Calculated properties

- bare Si(100) in the p(2×2) buckled-dimer reconstruction, C atom (in C6H7; bonded to 3 C, and to Si of the surface) of reacted Pt(MeCp)Me3 (split into C8H13Pt (on Si) and CH3 (on Si)), adsorbed at a surface density of 0.85 × 10¹⁴ per cm²: PBEsol ΔSCF on r²SCAN+rVV10 geometries (remark: not checked against measurements; other products may be lower) core-level C 1s binding-energy shift (relative to C bonded to 3 C and Pt in gaseous Pt(MeCp)Me3) -0.80 eV